Simulation summary

According to HSE06-D3(BJ)//r2SCAN+rVV10, the reaction GeH3(g) + H* → GeH4(g) (abstraction by a radical) at a surface Si atom on H/Si(001)-(2×1) surface (A_cell = 2.36 nm²) (remark: r2SCAN+rVV10 missed its lab check on barriers; a barrierless path may exist) has an activation barrier (from the adsorbed state) of 0.10 eV, a transition-state energy (relative to the separated reactants) of -0.25 eV, a reverse barrier (from the adsorbed products) of 0.29 eV and an overall barrier (largest rise from any state to a later one, desorption included) of 0.26 eV. At the ωB97M-V//r2SCAN+rVV10 with a CCSD(T) cluster correction level, the etch step (*O)3Si(OH) + HF(g) → (*O)2SiF(OH) + *OH (HF breaking the Si-O back bond, with a neighbouring group of the surface as the proton's relay) on α-cristobalite SiO2(101) with 4.9 single silanols per nm² (1.63 nm² cell) (remark: r2SCAN+rVV10 missed its lab check on barriers; a lower path may exist) shows an activation barrier (from the adsorbed state) of 2.26 eV, a transition-state energy (relative to the separated reactants) of 1.64 eV and a reverse barrier of 1.38 eV.